Within r2SCAN+rVV10//rev-vdW-DF2, c-[C(CHCH₃)CHCHCHCH]* + O* → c-[C(CHCH₂)CHCHCHCH]* + OH* on Ni(111) (remark: the same calculation in rev-vdW-DF2 missed its lab check) is found to have an activation energy relative to the separately adsorbed reactants of 0.89 eV.

Within rev-vdW-DF2, the reaction SiF* + H* → HF* + Si* on Si-terminated PtSi(011) (axes b < a < c) (remark: this method missed its lab check) is found to have an activation energy relative to the separately adsorbed reactants of 2.00 eV.

Al-to-Rh ligand transfer on Al/Rh-terminated RhAl(110) (Al(CH₃CH(CH₂)CH₃)3Cl* + Rh(CO)₂* → Al(CH₃CH(CH₂)CH₃)2Cl* + Rh(CH₃CH(CH₂)CH₃)(CO)₂*) was studied in RPBE//rev-vdW-DF2, where its activation energy relative to the separately adsorbed reactants equals 0.52 eV.

the surface reaction NH₃(ads) + Cl(ads) → NH₂(ads) + HCl(ads) on Rh(111) bearing 4.0 preadsorbed Cl per nm² (1.01 nm² of surface per periodic cell) was studied in r2SCAN+rVV10//rev-vdW-DF2 (remark: the same calculation in rev-vdW-DF2 missed its lab check on clean surfaces' barriers; only an estimate, as no saddle converged; the slab's lower magnetic state isn't used), where its activation energy relative to the separately adsorbed reactants equals 1.80 eV.

Within optB88-vdW//rev-vdW-DF2, the reaction iPr-amd* + O* → CH3CH(CH3)NC(CH3)NC(CH3)CH3* + OH* on Cu(111) (iPr-amd: N,N'-diisopropylacetamidinate) (remark: the same calculation in rev-vdW-DF2 missed its lab check) is found to have an activation energy relative to the separately adsorbed reactants of 0.92 eV.

the reaction NH* + O* → OH* + N* on Si-terminated CoSi2(111) precovered with 5.4 SiCl per nm² (1.12 nm² of surface per periodic cell) was studied in r2SCAN+rVV10//rev-vdW-DF2 (remark: the same calculation in rev-vdW-DF2 missed its lab check on clean surfaces' barriers; a lower minimum lies just before the saddle; only an estimate, as no saddle converged; the top lies below the separated reactants or products), where its activation energy relative to the separately adsorbed reactants equals 0.54 eV.

Within rev-vdW-DF2, the reaction Ru(CH2CHCHCH2)(PhEt)* + O* → Ru(CH2CHCHCH)(PhEt)* + OH* on Ru(10-15) (PhEt: ethylbenzene) (remark: this method missed its lab check; a lower path, on which other bonds change too, may exist; a much lower path may exist; further bonds break past the saddle) is found to have an activation energy relative to the separately adsorbed reactants of 2.11 eV.

the surface reaction Nb(CH₃)₃Cl₂_ads + H_ads → Nb(CH₃)₃Cl_ads + HCl_ads on Si-terminated NbSi₂(101̄2) was studied in optB88-vdW//rev-vdW-DF2 (remark: the same calculation in rev-vdW-DF2 missed its lab check; a lower path, on which other bonds change too, may exist), where its activation energy relative to the separately adsorbed reactants equals 1.82 eV.

Within r2SCAN+rVV10//rev-vdW-DF2, (CH₃)₃CN* + O* → CH₃C(CH₂)(CH₃)N* + OH* on Mo(111) (remark: the same calculation in rev-vdW-DF2 missed its lab check) is found to have an activation energy relative to the separately adsorbed reactants of 1.04 eV.

Within optB88-vdW//rev-vdW-DF2, the reaction CH2C* + O* → CHC* + OH* on Ir(111) (remark: the same calculation in rev-vdW-DF2 missed its lab check) is found to have an activation energy relative to the separately adsorbed reactants of 1.64 eV.

the Langmuir–Hinshelwood step NH₃* + I* → NH₂* + HI* on the Si-terminated (101̄1) plane of hexagonal-phase MoSi₂ was studied in RPBE//rev-vdW-DF2 (remark: the surface itself rearranges), where its activation energy relative to the separately adsorbed reactants equals 1.49 eV.

the elementary step *SiCH₃ + *H → *CH₄ + *Si on the Ni-terminated (100) surface of δ-phase Ni₂Si (b < a < c setting) was studied in RPBE//rev-vdW-DF2, where its activation energy relative to the separately adsorbed reactants equals 2.03 eV.

the reaction TiCpCl3* + Al(CH3)2* → TiCpCl2* + Al(CH3)2Cl* on Al-terminated Al3Ti(110) was studied in optB88-vdW//rev-vdW-DF2 (remark: the same calculation in rev-vdW-DF2 missed its lab check; a lower minimum lies just before the saddle; further bonds break past the saddle; the top lies below the separated reactants or products), where its activation energy relative to the separately adsorbed reactants equals -0.03 eV.

Within r2SCAN+rVV10//rev-vdW-DF2, the surface reaction Ta(CH₃)I₄_ads + H_ads → TaI₄_ads + CH₄_ads on Al-terminated Al₃Ta(110) (remark: the same calculation in rev-vdW-DF2 missed its lab check) is found to have an activation energy relative to the separately adsorbed reactants of 0.94 eV.

Within rev-vdW-DF2, the reaction TiCpCl3* + AlH3* → TiCpCl2* + AlH3Cl* on Al-terminated γ-TiAl(110) (remark: this method missed its lab check; the path may rise further; only an estimate, as no saddle converged; further bonds break past the saddle) is found to have an activation energy relative to the separately adsorbed reactants of 0.35 eV.

the reaction Ti(N(CH3)2)4* + H* → Ti(N(CH3)2)3* + HN(CH3)2* on Si-terminated TiSi(210) (axes b < c < a) was studied in RPBE//rev-vdW-DF2, where its activation energy relative to the separately adsorbed reactants equals 0.51 eV.